DFT results

Formula	Symmetry	System	Theory	Remark	Result
SiO2	P3121	α-quartz structure, in tension along [2-1-13], other stresses relaxed	r2SCAN	the indices depend on the axes' setting, which may be turned 180° about c from the usual one	shortest Si–O bond length at peak stress among bonds present in the unstrained crystal 1.6 angstrom; longest Si-O distance at maximum stress among pairs that are neighbours in the undeformed lattice 1.84 angstrom
Si–C bond cleavage in SiF3-CH(SiH3)2 (SiC or SiCO cluster model) via acid hydrolysis with H3O⁺ in water	-	3 additional explicit H₂O, etchant at 1 mol L⁻¹, associative reaction path	LC-ωPBE-D3(BJ)/SMD//B3LYP-D4	this method missed its lab check; probably too high, as the hydronium must stay beside the bond	relative Gibbs energy of the pre-reactive complex (25 °C, separated reactants as zero) 35.2 kJ/mol; G(TS1) − ΣG(isolated reactants) at 25 °C (Si–O bond formation and 2 H transfers) 81.2 kJ/mol; G(adduct intermediate) − G(separated reactants) at 25 °C 72.2 kJ/mol; Gibbs energy of the second transition state relative to the separated reactants (Si-O forms, Si-C breaks and H transfer, 25 °C) 186.1 kJ/mol; ΔG of the product complex vs. separated reactants (25 °C) -16.1 kJ/mol
gas-phase MoOF4···Si(O)(OSiH3)2 prereaction complex leading to MoO(OSiF(OSiH3)2)F3	-	singlet; second reactant: a molecular model of a silanone, which is an Si=O; surface modeled: silica	PBE0-D3(BJ)//ωB97X-D3(BJ) (ωB97X-V for some structures)	not checked against measurements	enthalpy change from the free reactants at 298 K -79.0 kJ/mol
gas-phase ion-pair formation e⁻ + AlH(NMe2) → AlH⁺ + NMe2⁻ + e⁻	-	-	PBE0-D3(BJ)//ωB97X-D3(BJ)	not checked against measurements	thermochemical threshold at 0 K 10.25 eV